Computed values

## tetragonal strontium titanium oxide, point defect Au$_\text{Ti}$, N↑ − N↓ equivalent to 0 μB at q = -1 and 1 μB at q = -2
r2SCAN results
remark: one charge is never the lowest (negative U); depends on the cell's size; may include a distortion of the host itself
total mass-weighted distortion ΔQ (-1/-2): 3.14 amu^½ Å
maximum ionic displacement between the -1 and -2 charge states: 0.38 Å

## alpha-quartz silicon(IV) oxide (P3$_{2}$21, no. 154), (Ge$_\text{Si}$–B$_\text{Si}$) defect complex, N↑ − N↓ equivalent to 1 μB at q = 0 and 0 μB at q = -1
DD-r²SCAN results
total mass-weighted distortion ΔQ (0/-1): 4.62 amu^½ Å
maximum ionic displacement between the 0 and -1 charge states: 0.61 Å

## 4H-carborundum, (H$_\text{i}$–C$_\text{i}$) defect complex, N↑ − N↓ equivalent to 0 μB at q = +1 and 1 μB at q = 0
DD-r²SCAN results
total mass-weighted distortion ΔQ (+1/0): 0.70 amu^½ Å
maximum ionic displacement between the +1 and 0 charge states: 0.06 Å

## cubic yttrium(III) oxide, point defect O$_\text{i}$, N↑ − N↓ equivalent to 0 μB at q = +2 and 1 μB at q = +1
HSE06 results
total mass-weighted distortion ΔQ (+2/+1): 7.31 amu^½ Å
maximum ionic displacement between the +2 and +1 charge states: 1.17 Å

## m-hafnium dioxide, (H$_\text{i}$–V$_\text{O}$) defect complex, at the O site with 3 Hf neighbors (average distance 2.08 Å), spin moment 1 μB in the +2 charge state and 0 μB in the +1 charge state, with the +1 charge state in a metastable structure
r2SCAN results
remark: one charge is never the lowest (negative U); the pair isn't bound at some charges
total mass-weighted distortion ΔQ (+2/+1): 3.28 amu^½ Å
maximum ionic displacement between the +2 and +1 charge states: 0.16 Å

## disilicon dinitride oxide (Si$_{2}$N$_{2}$O) (Cmc2$_{1}$, no. 36), point defect Sb$_\text{Si}$, spin-polarized, total moment 1 μB at charge state -2 and 0 μB at charge state -3, not the lowest-energy structure but a metastable one at charge state -2
HISS results
remark: one charge is never the lowest (negative U); the same atoms are lower as another defect
total mass-weighted distortion ΔQ (-2/-3): 3.20 amu^½ Å
maximum ionic displacement between the -2 and -3 charge states: 0.50 Å

## c-elemental silicon, (Se$_\text{Si}$–S$_\text{Si}$) defect complex, N↑ − N↓ equivalent to 1 μB at q = +1 and 0 μB at q = 0
DD-r²SCAN results
remark: depends on the cell's size
total mass-weighted distortion ΔQ (+1/0): 0.50 amu^½ Å
maximum ionic displacement between the +1 and 0 charge states: 0.02 Å

## vacancy on the Si sublattice near the nitrided SiO$_{2}$/4H-SiC interface on the polar faces, 3.8 Å into the 4H-SiC from interface 2, the C face, (000-1), of 4H-SiC against nitrided SiO2, at a site bonded to 4 C
HSE06 results
remark: one site in one model; the defect moves or rebonds away from this site; its rebonding leaves an atom further out short of a bond; this method missed its lab check; includes rebonding
mass-weighted distortion ΔQ (+1/-1): 9.8 amu^½ Å

## wurtzite aluminium nitride (P6$_{3}$mc, no. 186), point defect Ta$_\text{Al}$, N↑ − N↓ equivalent to 0 μB at q = +2 and 1 μB at q = +1
DD-r²SCAN results
total mass-weighted distortion ΔQ (+2/+1): 1.94 amu^½ Å
maximum ionic displacement between the +2 and +1 charge states: 0.12 Å

## zircon-type ZrSiO$_{4}$, point defect Al$_\text{Si}$, N↑ − N↓ equivalent to 2 μB at q = +1 and 1 μB at q = 0
HSE06 results
remark: the same atoms are lower as another defect
total mass-weighted distortion ΔQ (+1/0): 2.30 amu^½ Å
maximum ionic displacement between the +1 and 0 charge states: 0.17 Å

## N on O's site near the interface of amorphous HfO2 on amorphous InGaZn4O7, 6.5 Å into the amorphous InGaZn4O7 from interface 2, at a site bonded to 1 Ga + 1 In + 2 Zn
HSE06 results
remark: one site in one model; a metastable level; the glass itself may hold the carrier; includes a wider rearrangement of the stack; not converged with the cell's size; an unsure charge correction; this method missed its lab check; includes rebonding
mass-weighted distortion ΔQ (+3/+2): 38.4 amu^½ Å